* ZrO + F⁺ + 2e⁻ channel in the electron ionization of gas-phase ZrOF: B2GP-PLYP-D3(BJ)//ωB97X-D3(BJ) (remark: not checked against measurements; a ground state's spin is unsure) minimum energy thermochemically required for the reaction at 0 K 23.67 eV
* gas-phase dissociative ionization e⁻ + C6H5Br → C6H4Br (SMILES Brc1[c]cccc1) + H⁺ + 2 e⁻, parent molecule: bromobenzene: ωB97M-V//ωB97X-D3(BJ) minimum energy thermochemically required for the reaction at 0 K 18.34 eV
* the gas-phase dissociative ionization e⁻ + Mg(iPr)Cl → MgCl⁺ + iPr + 2 e⁻: ωB97M-V//ωB97X-D3(BJ) (remark: not checked against measurements) minimum energy thermochemically required for the reaction at 0 K 9.87 eV
* gas-phase dissociative ionization e⁻ + cyclohexanone → C6H9O⁺ (SMILES O=C1[CH]CCCC1) (rearranged) + H + 2 e⁻: PBE0-D3(BJ)//ωB97X-D3(BJ) minimum energy thermochemically required for the reaction at 0 K 11.17 eV
* the gas-phase dissociative electron attachment e⁻ + NiMe → Ni⁻ + CH3: B2GP-PLYP-D3(BJ)//ωB97X-D3(BJ) (remark: not checked against measurements; the double hybrid and the other functionals disagree; spin-contaminated) minimum energy thermochemically required for the reaction at 0 K 0.64 eV
* gas-phase dissociative ionization e⁻ + 4-CF3C6H4NH2 → C7H5F3N (SMILES [NH]c1ccc(C(F)(F)F)cc1) + H⁺ + 2 e⁻, parent molecule: 4-(trifluoromethyl)aniline: PBE0-D3(BJ)//ωB97X-D3(BJ) minimum energy thermochemically required for the reaction at 0 K 17.52 eV
* gas-phase negative ion formation via e⁻ + TaO₂I → TaO₂⁻ + I: CCSD(T)//ωB97X-D3(BJ) (remark: not checked against measurements) minimum energy thermochemically required for the reaction at 0 K 0.74 eV
* gas-phase DEA channel RhCl₂(NH₂) + e⁻ → RhCl₂ + NH₂⁻: r²SCAN-D4//ωB97X-D3(BJ) (remark: not checked against measurements; a ground state's spin is unsure) minimum energy thermochemically required for the reaction at 0 K 1.78 eV